{"compound": "amorphous Sb60Sn6Te29Se5", "method": "r²SCAN with HSE06's shift", "remark": "a learned potential made the glass", "refractive index at 1550 nm": 5.877}
{"compound": "amorphous Hf61Ti25Ta14 oxide", "method": "r²SCAN+rVV10", "remark": "a learned potential made the glass", "density [g cm⁻³]": 8.011, "modulus of elasticity [GPa]": 131, "cation coordination number (mean)": 6.21, "average bond distance [Å]": 2.055, "ΔE_form [eV/atom]": -3.51}
{"compound": "amorphous Sn35Zn27Al25Ga13 oxide", "method": "r²SCAN+rVV10", "remark": "a learned potential made the glass", "density [g cm⁻³]": 5.481, "modulus of elasticity [GPa]": 122, "cation coordination number (mean)": 5.05, "average bond distance [Å]": 1.976, "ΔE_form [eV/atom]": -2.09}
{"compound": "amorphous Hf0.63Si0.3Mg0.07O1.93", "method": "r²SCAN+rVV10", "remark": "a learned potential made the glass", "density [g cm⁻³]": 6.905, "modulus of elasticity [GPa]": 119, "cation coordination number (mean)": 5.44, "average bond distance [Å]": 1.990, "ΔE_form [eV/atom]": -3.44}
{"compound": "amorphous La0.48Si0.47Y0.05O1.735", "method": "HSE06", "remark": "a learned potential made the glass", "computed E_g (with band tails) [eV]": 5.67}
{"compound": "amorphous Sn0.49In0.35Ge0.16O1.825", "method": "r²SCAN+rVV10", "remark": "a learned potential made the glass", "density [g cm⁻³]": 6.457, "modulus of elasticity [GPa]": 125, "cation coordination number (mean)": 5.73, "average bond distance [Å]": 2.068, "ΔE_form [eV/atom]": -1.77}
{"compound": "amorphous Si (density 2.378 g/cm³)", "method": "r²SCAN+rVV10", "remark": "a learned potential made the glass", "modulus of elasticity [GPa]": 128, "mean coordination number": 4.01, "average bond distance [Å]": 2.344, "ΔE_form [eV/atom]": 0.234, "pressure (p) [GPa]": 1.9}
{"compound": "amorphous In0.07As0.23Se0.7", "method": "r²SCAN+rVV10", "remark": "a learned potential made the glass", "density [g cm⁻³]": 4.558, "modulus of elasticity [GPa]": 15.5, "mean coordination number": 2.47, "average bond distance [Å]": 2.469, "ΔE_form [eV/atom]": -0.0891}
{"compound": "a-Si₀.₅₁B₀.₃₆Y₀.₁₃Ox", "method": "r²SCAN+rVV10", "remark": "a learned potential made the glass", "cation coordination number (mean)": 3.93, "average bond distance [Å]": 1.693, "ΔE_form [eV/atom]": -2.92}
{"compound": "amorphous Ta53Bi47 oxide", "method": "r²SCAN+rVV10", "remark": "a learned potential made the glass", "density [g cm⁻³]": 8.280, "modulus of elasticity [GPa]": 68.9, "cation coordination number (mean)": 5.61, "average bond distance [Å]": 2.128, "ΔE_form [eV/atom]": -2.40}
{"compound": "amorphous Sb0.17Te0.2Se0.63", "method": "r²SCAN+rVV10", "remark": "a learned potential made the glass", "density [g cm⁻³]": 5.102, "modulus of elasticity [GPa]": 17.6, "average bond distance [Å]": 2.594, "ΔE_form [eV/atom]": -0.0133}
{"compound": "amorphous In0.14Ag0.09As0.05Se0.72", "method": "r²SCAN+rVV10", "remark": "a learned potential made the glass", "density [g cm⁻³]": 5.262, "modulus of elasticity [GPa]": 24.1, "mean coordination number": 3.11, "average bond distance [Å]": 2.589, "ΔE_form [eV/atom]": -0.154}
{"compound": "amorphous Zr0.58Mg0.42O1.58", "method": "r2SCAN", "remark": "a learned potential made the glass", "ε_s": 18.7}
{"compound": "amorphous Co0.61Nb0.19B0.2", "method": "r2SCAN", "remark": "a learned potential made the glass", "density [g cm⁻³]": 8.430, "mean coordination number": 12.0, "average bond distance [Å]": 2.495, "ΔE_form [eV/atom]": -0.0566}
{"compound": "amorphous Ge0.1Si0.37Se0.53", "method": "r2SCAN", "remark": "a learned potential made the glass", "ε_s": 8.50}
{"compound": "amorphous Ag0.19Ge0.3Te0.51", "method": "r²SCAN+rVV10", "remark": "a learned potential made the glass", "density [g cm⁻³]": 6.195, "modulus of elasticity [GPa]": 32.6, "mean coordination number": 3.77, "average bond distance [Å]": 2.775, "ΔE_form [eV/atom]": 0.0270}
{"compound": "amorphous Fe70P24Si6", "method": "r2SCAN", "remark": "a learned potential made the glass", "density [g cm⁻³]": 6.862, "mean coordination number": 11.8, "average bond distance [Å]": 2.542, "ΔE_form [eV/atom]": -0.167}
{"compound": "amorphous SiZrOxNy (Si:Zr = 78:22, O:N = 24:76)", "method": "r2SCAN", "remark": "a learned potential made the glass", "ε_s": 11.7}
{"compound": "amorphous Sn65Ga29In6 oxide", "method": "r2SCAN", "remark": "a learned potential made the glass", "ε_s": 14.8}
{"compound": "amorphous Sn0.14Ge0.29Se0.57", "method": "r²SCAN+rVV10", "remark": "a learned potential made the glass", "density [g cm⁻³]": 4.887, "modulus of elasticity [GPa]": 23.5, "mean coordination number": 2.80, "average bond distance [Å]": 2.530, "ΔE_form [eV/atom]": -0.240}
{"compound": "amorphous Hf0.88Ta0.07La0.05O2.01", "method": "r²SCAN+rVV10", "remark": "a learned potential made the glass", "density [g cm⁻³]": 9.250, "modulus of elasticity [GPa]": 145, "cation coordination number (mean)": 6.40, "average bond distance [Å]": 2.119, "ΔE_form [eV/atom]": -3.68}
{"compound": "amorphous W0.61Co0.24B0.15", "method": "r2SCAN", "remark": "a learned potential made the glass", "density [g cm⁻³]": 15.95, "mean coordination number": 12.3, "average bond distance [Å]": 2.674, "ΔE_form [eV/atom]": 0.210}
{"compound": "amorphous Si0.53Ge0.21Al0.16Ca0.1O1.82", "method": "r²SCAN with HSE06's shift", "remark": "a learned potential made the glass", "computed optical band gap (Tauc) [eV]": 5.60, "refractive index at 633 nm": 1.542}
{"compound": "amorphous Sn0.42In0.27Si0.25Ga0.06O1.835", "method": "r2SCAN", "remark": "a learned potential made the glass", "ε_s": 11.9}
{"compound": "amorphous Ti0.58Al0.16Zr0.16Ge0.1O1.92", "method": "r²SCAN+rVV10", "remark": "a learned potential made the glass", "density [g cm⁻³]": 4.178, "modulus of elasticity [GPa]": 121, "cation coordination number (mean)": 5.49, "average bond distance [Å]": 1.949, "ΔE_form [eV/atom]": -3.17}
{"compound": "amorphous Ta0.73Ga0.27O2.23", "method": "r2SCAN", "remark": "a learned potential made the glass", "ε_s": 14.6}
{"compound": "amorphous Ge27As22Se27Te24", "method": "r²SCAN with HSE06's shift", "remark": "a learned potential made the glass", "refractive index at 1550 nm": 3.426}
{"compound": "amorphous Ga0.08Si0.29Se0.63", "method": "r²SCAN with HSE06's shift", "remark": "a learned potential made the glass; this method failed a lab check: Tauc gap, between like materials", "computed optical band gap (Tauc) [eV]": 2.53}
{"compound": "amorphous Ge0.05Sb0.38Te0.57", "method": "r²SCAN with HSE06's shift", "remark": "a learned potential made the glass", "refractive index at 1550 nm": 4.929}
{"compound": "amorphous Ge0.08Te0.55Se0.37", "method": "r²SCAN+rVV10", "remark": "a learned potential made the glass", "density [g cm⁻³]": 5.142, "modulus of elasticity [GPa]": 17.6, "mean coordination number": 2.28, "average bond distance [Å]": 2.619, "ΔE_form [eV/atom]": 0.0416}
{"compound": "amorphous In45Zn36Sn19 oxide", "method": "r²SCAN with HSE06's shift", "remark": "a learned potential made the glass", "refractive index at 633 nm": 2.110}
{"compound": "amorphous In66Ge24Sn10 oxide", "method": "r2SCAN", "remark": "a learned potential made the glass", "ε_s": 14.0}